ZnGaAlSe$_4$ (space group I$\bar{4}$) by DFT-r2SCAN → powder SHG coefficient 20.5 pm/V, max. d$_{SHG}$ (all polarizations parallel) 28.0 pm/V, Miller's ratio 0.151 pm/V
Al$_2$BiSb (space group I$\bar{4}$2d) by DFT-r2SCAN → powder SHG coefficient 88.6 pm/V, max. d$_{SHG}$ (all polarizations parallel) 121 pm/V, Miller's ratio 0.066 pm/V
lanthanum polyphosphate (LaP$_3$O$_9$) (space group C222$_1$) by DFT-r2SCAN → powder SHG coefficient 0.38 pm/V, max. d$_{SHG}$ (all polarizations parallel) 0.52 pm/V, Miller's ratio 0.083 pm/V
BaAu$_2$F$_8$ (space group I$\bar{4}$) by DFT-r2SCAN → powder SHG coefficient 0.60 pm/V, max. d$_{SHG}$ (all polarizations parallel) 0.82 pm/V, Miller's ratio 0.150 pm/V
Ba$_2$NbO(PO$_4$)$_2$F (space group P2$_1$) by DFT-r2SCAN → powder SHG coefficient 0.52 pm/V, max. d$_{SHG}$ (all polarizations parallel) 0.90 pm/V, Miller's ratio 0.072 pm/V
GeSiS$_4$ (space group I$\bar{4}$) by DFT-r2SCAN → powder SHG coefficient 17.3 pm/V, max. d$_{SHG}$ (all polarizations parallel) 23.6 pm/V, Miller's ratio 0.241 pm/V
HgZnS$_2$ (space group Pmn2$_1$) by DFT-r2SCAN → powder SHG coefficient 35.2 pm/V, max. d$_{SHG}$ (all polarizations parallel) 54.4 pm/V, Miller's ratio 0.156 pm/V
HfTiO4 (space group P1) by DFT-r2SCAN → powder SHG coefficient 2.22 pm/V, max. d$_{SHG}$ (all polarizations parallel) 3.93 pm/V, Miller's ratio 0.027 pm/V
Ca(AsF6)2 (space group I-42d) by DFT-r2SCAN → powder SHG coefficient 0.01 pm/V, max. d$_{SHG}$ (all polarizations parallel) 0.01 pm/V, Miller's ratio 0.016 pm/V
La$_4$Cu$_4$O$_4$SeS$_3$ (space group P4mm) by DFT-r2SCAN → powder SHG coefficient 0.57 pm/V, max. d$_{SHG}$ (all polarizations parallel) 0.68 pm/V, Miller's ratio 0.003 pm/V
aluminium thiophosphate (AlPS$_4$) (space group I222) by DFT-r2SCAN → powder SHG coefficient 3.96 pm/V, max. d$_{SHG}$ (all polarizations parallel) 5.41 pm/V, Miller's ratio 0.147 pm/V
AgMg$_2$InSe$_4$ (space group I$\bar{4}$2m) by DFT-r2SCAN → powder SHG coefficient 9.88 pm/V, max. d$_{SHG}$ (all polarizations parallel) 13.5 pm/V, Miller's ratio 0.102 pm/V
ZnInGaTe$_3$S (space group P1) by DFT-r2SCAN → powder SHG coefficient 58.9 pm/V, max. d$_{SHG}$ (all polarizations parallel) 92.1 pm/V, Miller's ratio 0.169 pm/V
BaCaMgAsP (space group Cmc2$_1$) by DFT-r2SCAN → powder SHG coefficient 18.8 pm/V, max. d$_{SHG}$ (all polarizations parallel) 42.1 pm/V, Miller's ratio 0.060 pm/V
CuBe$_2$GaSe$_4$ (space group I$\bar{4}$2m) by DFT-r2SCAN → powder SHG coefficient 6.63 pm/V, max. d$_{SHG}$ (all polarizations parallel) 9.06 pm/V, Miller's ratio 0.031 pm/V
MgSc$_2$SnO$_6$ (space group R3) by DFT-r2SCAN → powder SHG coefficient 2.02 pm/V, max. d$_{SHG}$ (all polarizations parallel) 3.47 pm/V, Miller's ratio 0.076 pm/V
NH$_4$AgMoS$_4$ (space group I$\bar{4}$) by DFT-r2SCAN → powder SHG coefficient 29.0 pm/V, max. d$_{SHG}$ (all polarizations parallel) 39.6 pm/V, Miller's ratio 0.298 pm/V
YCu2ScO2Se2 (space group P4mm) by DFT-r2SCAN → powder SHG coefficient 25.6 pm/V, max. d$_{SHG}$ (all polarizations parallel) 30.2 pm/V, Miller's ratio 0.080 pm/V
wurtzite AlP (space group P63mc) by DFT-r2SCAN → powder SHG coefficient 8.13 pm/V, max. d$_{SHG}$ (all polarizations parallel) 15.9 pm/V, Miller's ratio 0.031 pm/V
ZnInGaTe$_4$ (space group I$\bar{4}$) by DFT-r2SCAN → powder SHG coefficient 86.0 pm/V, max. d$_{SHG}$ (all polarizations parallel) 118 pm/V, Miller's ratio 0.167 pm/V
sodium silver nitrite (NaAg(NO$_2$)$_2$) (space group Fdd2) by DFT-r2SCAN → powder SHG coefficient 5.55 pm/V, max. d$_{SHG}$ (all polarizations parallel) 9.05 pm/V, Miller's ratio 0.921 pm/V
chalcopyrite GaAlAs$_2$ (space group I$\bar{4}$2d) by DFT-r2SCAN → powder SHG coefficient 45.7 pm/V, max. d$_{SHG}$ (all polarizations parallel) 62.4 pm/V, Miller's ratio 0.071 pm/V
Bi2(CO3)3 (space group I213) by DFT-r2SCAN → powder SHG coefficient 1.44 pm/V, max. d$_{SHG}$ (all polarizations parallel) 1.97 pm/V, optical index n 1.832, Miller's ratio 0.110 pm/V
zinc diphosphide (ZnP$_2$) (space group Pna2$_1$) by DFT-r2SCAN → powder SHG coefficient 28.2 pm/V, max. d$_{SHG}$ (all polarizations parallel) 47.7 pm/V, Miller's ratio 0.056 pm/V
Ag$_2$AlBSe$_4$ (space group I$\bar{4}$) by DFT-r2SCAN → powder SHG coefficient 14.1 pm/V, max. d$_{SHG}$ (all polarizations parallel) 19.3 pm/V, Miller's ratio 0.065 pm/V
MoO3 (space group Pc) by DFT-r2SCAN → powder SHG coefficient 35.7 pm/V, max. d$_{SHG}$ (all polarizations parallel) 48.0 pm/V, Miller's ratio 0.461 pm/V
Cu$_3$VTeS$_3$ (space group R3m) by DFT-r2SCAN → powder SHG coefficient 20.8 pm/V, max. d$_{SHG}$ (all polarizations parallel) 26.3 pm/V, Miller's ratio 0.067 pm/V
Pb$_4$Zr$_2$Ta$_2$O$_{13}$ (space group P1) by DFT-r2SCAN → powder SHG coefficient 3.92 pm/V, max. d$_{SHG}$ (all polarizations parallel) 5.93 pm/V, Miller's ratio 0.044 pm/V
strontium trisulfide (SrS$_3$) (space group Aea2) by DFT-r2SCAN → powder SHG coefficient 18.6 pm/V, max. d$_{SHG}$ (all polarizations parallel) 32.4 pm/V, Miller's ratio 0.299 pm/V
Na$_2$ZnSi$_3$O$_8$ (space group P2$_1$) by DFT-r2SCAN → powder SHG coefficient 0.13 pm/V, max. d$_{SHG}$ (all polarizations parallel) 0.22 pm/V, Miller's ratio 0.040 pm/V
BaSrTiO$_4$ (space group I4mm) by DFT-r2SCAN → powder SHG coefficient 0.58 pm/V, max. d$_{SHG}$ (all polarizations parallel) 1.42 pm/V, Miller's ratio 0.012 pm/V
K$_2$Ga$_2$O(BO$_3$)$_2$ (space group P321) by DFT-r2SCAN → powder SHG coefficient 0.38 pm/V, max. d$_{SHG}$ (all polarizations parallel) 0.55 pm/V, Miller's ratio 0.105 pm/V